Computed values

PaOs3B (space group Pm-3m), (221)-oriented surface / r²SCAN / vacuum work function: 4.43 eV
Ba11CdTe4O24 (space group I41/a) / r2SCAN+rVV10 / average volume per atom: 16.0 Å³/atom